Calculated properties

Crystal; Symmetry; Method; Energy of formation [eV/atom]; measured
ScGaO3; P63cm; PBE0; -2.9; -
InSbS4; P2/m; vdW-DF3-opt2; -0.3; -
MgGa2; Pbam; DFT (r2SCAN); -0.1; MgGa2 (phase not stated): formation enthalpy -34.2 kJ/mol (referred to solid Mg and solid Ga)
Sc2Fe3Ga; R-3m; DFT (r2SCAN); -0.3; -
Ga2Si2O7; C2/m; hybrid DFT (HSE06); -2.4; -
SrAl3; P63/mmc; DFT (r2SCAN); -0.2; -
AlZr4N3; P63/mmc; DFT (r2SCAN); -1.6; -
Y2Hf2N3; R-3m; DFT (r2SCAN); -1.7; -